## clean anatase TiO$_2$(101), surface Ti atom (bonded to 4 O, and to N of the adsorbate; 0.9 Å below the adsorbate-free surface's top heavy atom) beside the adsorbed product of the step Hf(NMe2)3* → Hf(NMe2)2* + NMe2* (earlier: Hf(NMe2)4 dissociates at its bond to NMe2), surface coverage 0.86 nm⁻²
PBEsol ΔSCF on r²SCAN+rVV10 geometries results
remark: its lab check passed, but had no case like this; its calibration, in a metal, may not carry over; the product may have lower forms; less sure, as electrons probably drifted into a level that the hole pulls down; less sure for a transition metal in a compound
Ti 2p3/2 BE (vs. E$_{vac}$ of the adsorbate-free surface, one-point calibration to experiment): 462.27 eV

## clean Ag(111), Ti atom (in Cl3Ti; bonded to 3 Cl, and to 3 Ag of the surface) of the adsorbed product of the step TiCl4 → TiCl3* + Cl*, surface coverage 0.87 nm⁻²
RPBE ΔSCF on r²SCAN+rVV10 geometries results
remark: its lab check passed, but had no case like this; its calibration, in a metal, may not carry over; the product may have lower forms; less sure for a transition metal in a compound
Ti 2p3/2 binding energy (referenced to the Fermi level, calibrated to one measured line): 455.21 eV

## Si$_{0.5}$Ge$_{0.5}$(100)-(2×1):H with one H per dimer atom, Ti atom (in C6H18N3Ti; bonded to 3 N, and to Si of the surface) of the adsorbed product of the step Si-H* + Ti(NMe2)4 → Si-Ti(NMe2)3* + HNMe2, surface coverage 0.82 nm⁻²
r²SCAN ΔSCF on r²SCAN+rVV10 geometries results
remark: its lab check passed, but had no case like this; one random arrangement of the alloy; its calibration, in a metal, may not carry over; the product may have lower forms; less sure for a transition metal in a compound
Ti 2p3/2 BE (vs. E$_{vac}$ of the adsorbate-free surface, one-point calibration to experiment): 460.21 eV

## bare TiN(100) surface, surface Ti atom (bonded to H and 5 N, and to Si of the adsorbate; 0.1 Å below the adsorbate-free surface's top heavy atom) beside the adsorbed product of the step SiH4 → SiH3* + H*, surface coverage 0.86 nm⁻²
RPBE ΔSCF on r²SCAN+rVV10 geometries results
remark: its lab check passed, but had no case like this; the program warned about the relaxation's electronic state; its calibration, in a metal, may not carry over; the product may have lower forms
Ti 2p3/2 binding energy (referenced to the Fermi level, calibrated to one measured line): 454.87 eV